Simulation summary

## non-crystalline In–Ga–Zn oxide with [In]:[Ga]:[Zn] = 3:1:1, O atom (neighbours Ga at 1.83 Å (which has 4 O), Ga at 2.06 Å (5 O), In at 2.07 Å (5 O)), quenched, defect-free, sample ID 3, 1 eV broadening applied, energy calibrant: measured ZnO peak
r²SCAN with a full core hole results
remark: not checked against measurements; a learned potential made the glass
oxygen K-edge photoabsorption cross section at peak 1 of 3: 0.82 Mb
O K-edge XAS peak cross-section (peak 2 of 3): 0.90 Mb
O K-edge NEXAFS cross section at the 3rd of 3 maxima: 0.37 Mb

## a-InGaZnO4, O atom (of a hydroxyl; neighbours Ga at 1.96 Å (which has 5 O), Zn at 2.12 Å (4 O), In at 2.40 Å (5 O); H at 0.996 Å; 1.0 Å from the defect) at interstitial H (charge +1; as a hydroxyl; nearest metals Ga at 2.5 Å, Zn at 2.6 Å, Zn at 2.7 Å, In at 2.7 Å and Zn at 3.1 Å), broadening of 1 eV, energy axis shifted so the ZnO peak matches experiment
LAK with a full core hole on r²SCAN geometries results
remark: not checked against measurements; a learned potential made the glass
oxygen K-edge photoabsorption cross section at peak 1 of 3: 1.12 Mb
O K-edge XAS peak cross-section (peak 2 of 3): 1.15 Mb
O K-edge NEXAFS cross section at the 3rd of 3 maxima: 0.43 Mb

## amorphous In-Ga-Zn oxide (In:Ga:Zn = 4:1:1), O atom (neighbours Zn at 2.05 Å (which has 6 O), In at 2.11 Å (5 O), In at 2.15 Å (5 O), In at 2.25 Å (6 O)), defect-free, quenched sample 1, 1 eV broadening, energy scale calibrated to ZnO's measured peak
r²SCAN with half a core hole results
remark: not checked against measurements; a learned potential made the glass
oxygen K-edge photoabsorption cross section at peak 1 of 3: 1.02 Mb
O K-edge XAS peak cross-section (peak 2 of 3): 0.93 Mb
O K-edge NEXAFS cross section at the 3rd of 3 maxima: 0.98 Mb

## a-In-Zn-O (cation ratio In:Zn = 1:1), O atom (neighbours Zn at 1.94 Å (which has 4 O), Zn at 1.97 Å (4 O), In at 2.13 Å (6 O); 2.43 Å from the defect) at an O vacancy (charge +2; the missing O was bonded to 4 In; nearest metals In at 2.1 Å, In at 2.3 Å, In at 2.3 Å, In at 2.6 Å and Zn at 3.0 Å), broadening of 1 eV, energy axis shifted so the ZnO peak matches experiment
LAK with a full core hole on r²SCAN geometries results
remark: not checked against measurements; a learned potential made the glass
oxygen K-edge photoabsorption cross section at peak 1 of 4: 0.72 Mb
O K-edge XAS peak cross-section (peak 2 of 4): 0.68 Mb
O K-edge NEXAFS cross section at the 3rd of 4 maxima: 0.85 Mb
O K-edge absorption cross section at the 4th of 4 peaks: 0.41 Mb

## non-crystalline In–Ga–Zn oxide with [In]:[Ga]:[Zn] = 5:1:6, O atom (neighbours In at 2.14 Å (which has 6 O), In at 2.20 Å (5 O), In at 2.21 Å (6 O)), quenched, defect-free, sample ID 2, 1 eV broadening applied, energy calibrant: measured ZnO peak
r²SCAN with half a core hole results
remark: not checked against measurements; a learned potential made the glass
oxygen K-edge photoabsorption cross section at peak 1 of 2: 1.12 Mb
O K-edge XAS peak cross-section (peak 2 of 2): 1.13 Mb

## non-crystalline In–Ga–Zn oxide with [In]:[Ga]:[Zn] = 1:1:4, O atom (neighbours Ga at 1.82 Å (which has 4 O), Zn at 1.92 Å (4 O), In at 2.19 Å (6 O)), quenched, defect-free, sample ID 2, 1 eV broadening applied, energy calibrant: measured ZnO peak
r²SCAN with a full core hole results
remark: not checked against measurements; a learned potential made the glass
oxygen K-edge photoabsorption cross section at peak 1 of 4: 1.03 Mb
O K-edge XAS peak cross-section (peak 2 of 4): 0.81 Mb
O K-edge NEXAFS cross section at the 3rd of 4 maxima: 0.75 Mb
O K-edge absorption cross section at the 4th of 4 peaks: 0.49 Mb

## amorphous In-Ga-Zn oxide (In:Ga:Zn = 1:3:6), O atom (neighbours Ga at 1.90 Å (which has 4 O), Zn at 1.96 Å (3 O), Zn at 2.03 Å (5 O), Zn at 2.07 Å (3 O); 2.93 Å from the defect) at an O vacancy (charge 0; the missing O was bonded to 1 Ga and 3 Zn; nearest metals Ga at 1.6 Å, Zn at 1.6 Å, Zn at 1.9 Å, Zn at 2.5 Å and Zn at 3.3 Å), 1 eV broadening, energy scale calibrated to ZnO's measured peak
r²SCAN with a full core hole results
remark: not checked against measurements; a learned potential made the glass
oxygen K-edge photoabsorption cross section at peak 1 of 3: 1.15 Mb
O K-edge XAS peak cross-section (peak 2 of 3): 1.00 Mb
O K-edge NEXAFS cross section at the 3rd of 3 maxima: 0.58 Mb

## non-crystalline In–Ga–Zn oxide with [In]:[Ga]:[Zn] = 1:2:1, mean spectrum of 8 random O atoms, quenched, defect-free, sample ID 3, 1 eV broadening applied, energy calibrant: measured ZnO peak
r²SCAN with half a core hole results
remark: not checked against measurements; a learned potential made the glass
oxygen K-edge photoabsorption cross section at peak 1 of 2: 1.02 Mb
O K-edge XAS peak cross-section (peak 2 of 2): 0.91 Mb